{"compound": "antimony (Sb)", "system": "thin (0001)-oriented layer, approximately 15 Å thick", "method": "PBEsol", "cell length a [Å]": 4.314, "⟨dNN⟩ [Å]": 2.914, "out-of-plane distance between the outermost atoms [Å]": 12.63}
{"compound": "ordered Al0.25In0.75P", "space_group": "#215", "system": "neutral aluminum-on-phosphorus antisite defect, 32-atom cell, chemical potentials of the pure elements", "method": "SevenNet-l3i5+D3(BJ) (machine-learned potential)", "defect formation enthalpy ΔHf [eV]": 2.24}
{"compound": "Al5Rh4Ir", "space_group": "#83", "system": "gallium dopant on an aluminum site (next to 8 Rh), 1 of 15 replaced", "method": "PBE", "remark": "doubtful: it includes the strain energy of another functional's geometry", "substitution energy [eV]": 0.91}
{"compound": "rocksalt aluminum arsenide", "method": "LDA", "N(E) within ~0.4 eV of EF [states/eV per atom]": 0.380}
{"compound": "VWSe2Te2", "space_group": "#187", "method": "HSE06", "largest single-site spin moment (m_max) [μB]": 1.413}
{"compound": "ordered MgSi0.5Ge0.5N2", "space_group": "#7", "method": "LDA", "reciprocal of the direction-averaged inverse hole effective mass [mₑ]": 1.633, "mixing energy relative to MgGeN2 and MgSiN2 in the Pna21 structure [meV atom⁻¹]": 2.283}
{"compound": "ordered Zr0.5Ti0.5H2", "space_group": "#12", "system": "neutral interstitial carbon, 24-atom cell, chemical potentials of the pure elements", "method": "SevenNet-l3i5 (machine-learned potential)", "remark": "doubtful", "defect formation enthalpy ΔHf [eV]": 1.36}
{"compound": "(11-20)-oriented CuPt-ordered GaP0.5As0.5 surface", "system": "film thickness 8.0 Å", "method": "MACE-MPA-0 (machine-learned potential)", "surface formation energy [J/m2]": 0.62}
{"compound": "(100)-oriented epsilon-SnAg3 surface", "space_group": "#59", "system": "film thickness 7.2 Å", "method": "vdW-DF-C09", "work function φ [eV]": 4.43}
{"compound": "(0001)-oriented alpha-gallia surface", "system": "film thickness 4.5 Å", "method": "PBE", "electron affinity χ [eV]": 3.96, "observed": "Ga2O3 (C2/m): electron affinity 4 eV"}
{"compound": "Nb4C5", "space_group": "I4/m", "method": "PBE", "N(E) within ~0.4 eV of EF [states/eV per atom]": 0.405}
{"compound": "(11-20)-oriented NiPd surface", "space_group": "#166", "system": "film thickness 8.0 Å", "method": "PBEsol", "N(E) within ~0.2 eV of EF [states/eV per atom]": 1.653, "degree of spin polarisation around EF [%]": -78.36, "largest single-site spin moment (m_max) [μB]": 0.907}